Relaxed structures from a DFT study of NH2NH adsorbed on Rh(100)

They can include metastable forms and reference structures, such as a clean host or a free molecule. Learned potentials proposed many of the starting structures, and made any amorphous part.

A slab (H3N2Rh80), relaxed in rev-vdW-DF2 with the first 48 atoms held:
85
Lattice="10.7803 0 0 0 10.7803 0 0 0 25" pbc="T T F"
Rh 0 0 6
Rh 2.695 0 6
Rh 5.39 0 6
Rh 8.085 0 6
Rh 0 2.695 6
Rh 2.695 2.695 6
Rh 5.39 2.695 6
Rh 8.085 2.695 6
Rh 0 5.39 6
Rh 2.695 5.39 6
Rh 5.39 5.39 6
Rh 8.085 5.39 6
Rh 0 8.085 6
Rh 2.695 8.085 6
Rh 5.39 8.085 6
Rh 8.085 8.085 6
Rh 1.347 1.347 7.906
Rh 4.043 1.347 7.906
Rh 6.738 1.347 7.906
Rh 9.433 1.347 7.906
Rh 1.347 4.043 7.906
Rh 4.043 4.043 7.906
Rh 6.738 4.043 7.906
Rh 9.433 4.043 7.906
Rh 1.347 6.738 7.906
Rh 4.043 6.738 7.906
Rh 6.738 6.738 7.906
Rh 9.433 6.738 7.906
Rh 1.347 9.433 7.906
Rh 4.043 9.433 7.906
Rh 6.738 9.433 7.906
Rh 9.433 9.433 7.906
Rh 0 0 9.811
Rh 2.695 0 9.811
Rh 5.39 0 9.811
Rh 8.085 0 9.811
Rh 0 2.695 9.811
Rh 2.695 2.695 9.811
Rh 5.39 2.695 9.811
Rh 8.085 2.695 9.811
Rh 0 5.39 9.811
Rh 2.695 5.39 9.811
Rh 5.39 5.39 9.811
Rh 8.085 5.39 9.811
Rh 0 8.085 9.811
Rh 2.695 8.085 9.811
Rh 5.39 8.085 9.811
Rh 8.085 8.085 9.811
Rh 6.719 1.349 11.73
Rh 1.346 1.355 11.73
Rh 9.419 1.359 11.711
Rh 1.347 4.044 11.731
Rh 4.044 4.03 11.728
Rh 6.737 4.043 11.729
Rh 9.429 4.06 11.728
Rh 1.351 6.733 11.733
Rh 4.044 6.736 11.726
Rh 6.749 6.739 11.735
Rh 1.344 9.44 11.743
Rh 4.044 9.425 11.729
Rh 6.737 9.431 11.735
Rh 9.428 9.431 11.725
Rh 4.012 1.316 11.769
Rh 9.458 6.763 11.762
Rh 8.069 0.009 13.548
Rh 10.718 0.052 13.507
Rh 10.77 2.71 13.548
Rh 2.706 5.372 13.545
Rh 2.688 2.7 13.563
Rh 5.387 2.695 13.558
Rh 8.082 2.698 13.552
Rh 0.004 5.39 13.559
Rh 5.394 5.385 13.554
Rh 8.087 5.392 13.558
Rh 2.762 8.029 13.61
Rh 5.402 8.077 13.55
Rh 8.094 8.092 13.563
Rh 5.393 10.773 13.563
Rh 2.678 0.005 13.654
Rh 0.004 8.13 13.673
N 1.479 8.525 15.108
N 1.841 9.893 15.467
H 1.024 10.399 15.842
H 1.474 7.934 15.948
H 2.592 9.879 16.171

A slab (H3N2Rh80), relaxed in rev-vdW-DF2 with the first 48 atoms held:
85
Lattice="10.7803 0 0 0 10.7803 0 0 0 25" pbc="T T F"
Rh 0 0 6
Rh 2.695 0 6
Rh 5.39 0 6
Rh 8.085 0 6
Rh 0 2.695 6
Rh 2.695 2.695 6
Rh 5.39 2.695 6
Rh 8.085 2.695 6
Rh 0 5.39 6
Rh 2.695 5.39 6
Rh 5.39 5.39 6
Rh 8.085 5.39 6
Rh 0 8.085 6
Rh 2.695 8.085 6
Rh 5.39 8.085 6
Rh 8.085 8.085 6
Rh 1.347 1.347 7.906
Rh 4.043 1.347 7.906
Rh 6.738 1.347 7.906
Rh 9.433 1.347 7.906
Rh 1.347 4.043 7.906
Rh 4.043 4.043 7.906
Rh 6.738 4.043 7.906
Rh 9.433 4.043 7.906
Rh 1.347 6.738 7.906
Rh 4.043 6.738 7.906
Rh 6.738 6.738 7.906
Rh 9.433 6.738 7.906
Rh 1.347 9.433 7.906
Rh 4.043 9.433 7.906
Rh 6.738 9.433 7.906
Rh 9.433 9.433 7.906
Rh 0 0 9.811
Rh 2.695 0 9.811
Rh 5.39 0 9.811
Rh 8.085 0 9.811
Rh 0 2.695 9.811
Rh 2.695 2.695 9.811
Rh 5.39 2.695 9.811
Rh 8.085 2.695 9.811
Rh 0 5.39 9.811
Rh 2.695 5.39 9.811
Rh 5.39 5.39 9.811
Rh 8.085 5.39 9.811
Rh 0 8.085 9.811
Rh 2.695 8.085 9.811
Rh 5.39 8.085 9.811
Rh 8.085 8.085 9.811
Rh 1.349 1.352 11.725
Rh 6.721 1.352 11.728
Rh 9.421 1.361 11.711
Rh 1.35 4.043 11.735
Rh 4.042 4.032 11.735
Rh 6.737 4.043 11.729
Rh 9.431 4.062 11.73
Rh 1.355 6.736 11.729
Rh 4.044 6.736 11.726
Rh 6.75 6.737 11.728
Rh 1.34 9.437 11.743
Rh 4.047 9.429 11.733
Rh 6.736 9.434 11.731
Rh 9.425 9.434 11.73
Rh 4.018 1.323 11.762
Rh 9.464 6.768 11.769
Rh 8.07 0.01 13.548
Rh 10.728 0.062 13.508
Rh 10.771 2.711 13.548
Rh 5.409 8.074 13.545
Rh 2.688 2.686 13.563
Rh 5.388 2.693 13.558
Rh 8.082 2.698 13.552
Rh 0.007 5.387 13.563
Rh 2.703 5.379 13.55
Rh 5.395 5.387 13.554
Rh 8.086 5.393 13.558
Rh 2.751 8.018 13.609
Rh 8.081 8.092 13.563
Rh 5.39 10.776 13.559
Rh 10.775 8.102 13.655
Rh 2.65 10.776 13.674
N 2.257 9.3 15.109
N 0.89 8.934 15.469
H 0.383 9.749 15.848
H 2.849 9.302 15.948
H 0.906 8.182 16.172

A slab (H3N2Rh80), relaxed in rev-vdW-DF2 with the first 48 atoms held:
85
Lattice="10.7803 0 0 0 10.7803 0 0 0 25" pbc="T T F"
Rh 0 0 6
Rh 2.695 0 6
Rh 5.39 0 6
Rh 8.085 0 6
Rh 0 2.695 6
Rh 2.695 2.695 6
Rh 5.39 2.695 6
Rh 8.085 2.695 6
Rh 0 5.39 6
Rh 2.695 5.39 6
Rh 5.39 5.39 6
Rh 8.085 5.39 6
Rh 0 8.085 6
Rh 2.695 8.085 6
Rh 5.39 8.085 6
Rh 8.085 8.085 6
Rh 1.347 1.347 7.906
Rh 4.043 1.347 7.906
Rh 6.738 1.347 7.906
Rh 9.433 1.347 7.906
Rh 1.347 4.043 7.906
Rh 4.043 4.043 7.906
Rh 6.738 4.043 7.906
Rh 9.433 4.043 7.906
Rh 1.347 6.738 7.906
Rh 4.043 6.738 7.906
Rh 6.738 6.738 7.906
Rh 9.433 6.738 7.906
Rh 1.347 9.433 7.906
Rh 4.043 9.433 7.906
Rh 6.738 9.433 7.906
Rh 9.433 9.433 7.906
Rh 0 0 9.811
Rh 2.695 0 9.811
Rh 5.39 0 9.811
Rh 8.085 0 9.811
Rh 0 2.695 9.811
Rh 2.695 2.695 9.811
Rh 5.39 2.695 9.811
Rh 8.085 2.695 9.811
Rh 0 5.39 9.811
Rh 2.695 5.39 9.811
Rh 5.39 5.39 9.811
Rh 8.085 5.39 9.811
Rh 0 8.085 9.811
Rh 2.695 8.085 9.811
Rh 5.39 8.085 9.811
Rh 8.085 8.085 9.811
Rh 4.035 1.338 11.743
Rh 6.738 1.344 11.739
Rh 9.439 1.34 11.741
Rh 1.348 1.353 11.74
Rh 1.347 4.046 11.726
Rh 4.048 4.04 11.725
Rh 6.738 4.042 11.731
Rh 9.428 4.04 11.727
Rh 1.348 6.736 11.728
Rh 4.048 6.738 11.725
Rh 6.738 6.738 11.731
Rh 9.427 6.736 11.725
Rh 1.347 9.427 11.742
Rh 4.033 9.441 11.745
Rh 6.736 9.436 11.739
Rh 9.438 9.437 11.739
Rh 2.702 2.716 13.543
Rh 10.776 2.712 13.547
Rh 2.701 8.063 13.545
Rh 10.773 8.063 13.543
Rh 5.39 0.001 13.561
Rh 8.09 0.001 13.56
Rh 5.391 2.697 13.555
Rh 8.087 2.695 13.556
Rh 2.696 5.389 13.55
Rh 5.388 5.39 13.554
Rh 8.088 5.389 13.554
Rh 10.779 5.39 13.552
Rh 5.391 8.082 13.555
Rh 8.085 8.083 13.555
Rh 2.716 0.003 13.659
Rh 10.765 10.776 13.652
N 1.343 10.695 15.19
H 1.338 9.77 15.637
H 1.301 1.812 15.79
N 1.348 0.875 16.216
H 0.554 0.734 16.852

A slab (H3N2Rh80), relaxed in rev-vdW-DF2 with the first 48 atoms held:
85
Lattice="10.7803 0 0 0 10.7803 0 0 0 25" pbc="T T F"
Rh 0 0 6
Rh 2.695 0 6
Rh 5.39 0 6
Rh 8.085 0 6
Rh 0 2.695 6
Rh 2.695 2.695 6
Rh 5.39 2.695 6
Rh 8.085 2.695 6
Rh 0 5.39 6
Rh 2.695 5.39 6
Rh 5.39 5.39 6
Rh 8.085 5.39 6
Rh 0 8.085 6
Rh 2.695 8.085 6
Rh 5.39 8.085 6
Rh 8.085 8.085 6
Rh 1.347 1.347 7.906
Rh 4.043 1.347 7.906
Rh 6.738 1.347 7.906
Rh 9.433 1.347 7.906
Rh 1.347 4.043 7.906
Rh 4.043 4.043 7.906
Rh 6.738 4.043 7.906
Rh 9.433 4.043 7.906
Rh 1.347 6.738 7.906
Rh 4.043 6.738 7.906
Rh 6.738 6.738 7.906
Rh 9.433 6.738 7.906
Rh 1.347 9.433 7.906
Rh 4.043 9.433 7.906
Rh 6.738 9.433 7.906
Rh 9.433 9.433 7.906
Rh 0 0 9.811
Rh 2.695 0 9.811
Rh 5.39 0 9.811
Rh 8.085 0 9.811
Rh 0 2.695 9.811
Rh 2.695 2.695 9.811
Rh 5.39 2.695 9.811
Rh 8.085 2.695 9.811
Rh 0 5.39 9.811
Rh 2.695 5.39 9.811
Rh 5.39 5.39 9.811
Rh 8.085 5.39 9.811
Rh 0 8.085 9.811
Rh 2.695 8.085 9.811
Rh 5.39 8.085 9.811
Rh 8.085 8.085 9.811
Rh 1.35 1.346 11.733
Rh 4.043 1.349 11.734
Rh 6.739 1.348 11.73
Rh 9.432 1.347 11.73
Rh 1.355 4.049 11.742
Rh 6.736 4.037 11.726
Rh 9.434 4.037 11.727
Rh 4.032 4.055 11.744
Rh 1.342 6.734 11.737
Rh 4.044 6.744 11.741
Rh 6.742 6.736 11.726
Rh 9.432 6.738 11.729
Rh 4.033 9.426 11.746
Rh 6.739 9.437 11.726
Rh 9.44 9.435 11.73
Rh 1.359 9.422 11.751
Rh 5.407 5.387 13.543
Rh 10.764 5.383 13.541
Rh 5.413 8.088 13.544
Rh 0 0.001 13.556
Rh 2.696 0.012 13.56
Rh 5.395 0.003 13.554
Rh -0.001 2.693 13.555
Rh 2.695 2.689 13.556
Rh 5.392 2.696 13.556
Rh 8.085 2.697 13.556
Rh 2.699 5.365 13.649
Rh 8.085 5.389 13.551
Rh 8.088 8.085 13.552
Rh 10.766 8.083 13.554
Rh 8.086 10.777 13.555
Rh 2.711 8.088 13.661
N 2.682 6.089 15.637
N 2.812 7.512 15.583
H 1.752 5.855 16.006
H 3.747 7.741 15.95
H 3.411 5.634 16.201
